Simulation summary

ZrOs (Pm-3m) by r²SCAN => net moment 0.00 μB/atom
La2SnS5 (Pbam) by PBEsol => net moment 0.00 μB/atom